1. GdBO3 [P21/c]: DFT (r2SCAN) ρ<sub>calc</sub> 5.91 g/cm3, E<sub>hull</sub> (compound itself excluded from the hull) 32 meV atom⁻¹, cohesive energy 7.02 eV atom⁻¹
2. Sr4Cr3O7 [Immm]: DFT (r2SCAN) maximum local moment m<sub>max</sub> 2.72 μ_B, saturation magnetisation μ_0M_s 0.00 T, E(lowest non-FM order) − E(FM) -306 meV per magnetic atom
3. cesium hexafluorovanadate(V) (CsVF<sub>6</sub>) [R-3]: DFT (r2SCAN) formation energy per atom -3.11 eV atom⁻¹
4. EuRh2As2 [I4/mmm]: DFT (r2SCAN) maximum local moment m<sub>max</sub> 6.87 μ_B, saturation magnetisation μ_0M_s 0.00 T, absolute value of the spin polarization at E<sub>F</sub> 0.0 %, E(lowest non-FM order) − E(FM) -24 meV per magnetic atom
5. Ce<sub>2</sub>OsIr<sub>3</sub>Si<sub>4</sub> [P-4m2]: DFT-PBE rigidity modulus 106 GPa, Young's modulus of elasticity 260 GPa
6. AgTaF<sub>9</sub> [P1]: DFT (r2SCAN) ρ<sub>calc</sub> 4.81 g/cm3, E<sub>hull</sub> (compound itself excluded from the hull) 71 meV atom⁻¹, cohesive energy 3.95 eV atom⁻¹
7. WOsB<sub>8</sub> [Pmma]: DFT-PBE mean atomic volume 8.2 Å³/atom
8. Mn3CrO6 [Ia-3]: hybrid DFT (HSE06) mean atomic volume 10.3 Å³/atom
9. Cs<sub>2</sub>TlNbTe<sub>4</sub> [I-42m]: HSE06, on r2SCAN+rVV10's cells volume deformation potential a<sub>V</sub> of the HSE06 gap 2.68 eV, pressure derivative of the HSE06 energy gap -177.9 meV per GPa
10. SrCa<sub>4</sub>O<sub>5</sub> [Immm]: hybrid DFT (HSE06) calculated E<sub>g</sub>^dir 5.20 eV, ρ<sub>calc</sub> 3.76 g/cm3, E<sub>hull</sub> (compound itself excluded from the hull) 21 meV atom⁻¹
11. Ba<sub>2</sub>LuPaO<sub>6</sub> [Fm-3m]: DFT-PBE net magnetization 0.00 μB per atom
12. RbKO [Pnma], gap: HSE06, wavelength: 589, thickness: 500: r2SCAN+rVV10 with independent particles and HSE06's gap high-frequency dielectric constant ε<sub>∞</sub> in the independent-particle approximation 3.14
13. ZrVNi [Cmcm]: DFT-PBE formation energy per atom -0.23 eV atom⁻¹
14. CoF4 [P1]: r2SCAN+U (remark: the magnetic order is undecided) net magnetization 0.07 μB per atom
15. thiocyanogen (C<sub>2</sub>N<sub>2</sub>S<sub>2</sub>) [Fdd2]: r2SCAN+D4 calculated E<sub>g</sub>^dir 3.17 eV
16. CuMnF<sub>4</sub> [P2<sub>1</sub>/c]: r2SCAN+U calculated E<sub>g</sub> 0.97 eV
17. Cs2NbSCl5 [I4mm]: DFT-PBE calculated E<sub>g</sub> 1.97 eV
18. BaPbBr<sub>4</sub> [P2<sub>1</sub>/m]: r2SCAN+rVV10 formation energy per atom -1.80 eV atom⁻¹
19. LiFe<sub>6</sub>Zn<sub>2</sub>Ge<sub>4</sub> [P6/mmm]: DFT (r2SCAN) ρ<sub>calc</sub> 7.02 g/cm3, cohesive energy 3.72 eV atom⁻¹, electronic DOS g(E<sub>F</sub>) 0.403 per eV per atom
20. InHfF7 [Amm2]: hybrid DFT (HSE06) net magnetization 0.00 μB per atom
21. Y<sub>4</sub>IrGa<sub>12</sub> [Im-3m]: DFT (r2SCAN) ρ<sub>calc</sub> 7.33 g/cm3, E<sub>hull</sub> (compound itself excluded from the hull) 18 meV atom⁻¹, cohesive energy 4.05 eV atom⁻¹, electronic DOS g(E<sub>F</sub>) 0.27 per eV per atom
22. Bi<sub>2</sub>ONI [Cccm]: r2SCAN+D4 mean atomic volume 22.0 Å³/atom
23. Ta<sub>2</sub>CoOsIr<sub>4</sub> [P4/mmm]: DFT (r2SCAN) rigidity modulus 182.3 GPa, Young's modulus of elasticity 459 GPa
24. AgIrF7 [Imma]: DFT-PBE formation energy per atom -1.40 eV atom⁻¹